MgGeTi2O6 in R3, -3% isotropic strain within the (11-20) plane; DFT (PBEsol); volume: 10.5 Å³/atom
niobium tungsten molybdenum sulfide NbW2MoS8 in Pmm2, +2% isotropic strain within the (010) plane; PBE+D3(BJ); lattice constant a: 3.255 Å; b lattice parameter: 11.90 Å; cell length c: 5.644 Å; theoretical density: 6.174 g/cc; average nearest-neighbour interatomic distance: 2.422 Å; shortest S–X distance (X in the first shell): 2.412 Å
Pd-In-Sn compound Pd3In3Sn2 in R3m, under an applied pressure of 4 GPa; DFT (PBE); volume strain εV: -6.444 %
europium telluride EuTe in Fm-3m, under uniaxial strain of +2% in the [111] direction; DFT (PBEsol); theoretical bandgap: 0.00 eV [experiment: unstrained EuTe (Fm-3m): optical gap = 2.0 eV (300 K, absorption edge, Eu 4f to 5d)]
wurtzite BN, under uniaxial strain of +2% in the [0001] direction; GW (G0W0@PBE); theoretical bandgap: 6.84 eV [experiment: unstrained BN (phase not stated): band gap = 6.4 eV (300 K, indirect)]
Ba4As2O in I4/mmm, on the lattice of Ba4Sb2O; PET-OMat-S+D3(BJ) (machine-learned potential); shear modulus (VRH average): 18.83 GPa; E_VRH: 45.81 GPa; single-crystal elastic constant C11: 64.52 GPa; single-crystal elastic constant C12: 11.14 GPa; single-crystal elastic constant C13: 12.30 GPa; single-crystal elastic constant C33: 44.84 GPa
hafnium vanadium oxide Hf11VO24 in Pmm2; DFT (PBE); largest local spin magnetic moment μ_spin: 0.741 Bohr magnetons
ordered AlP0.6Sb0.4 in R3m; SCAN; volume: 23.7 Å³/atom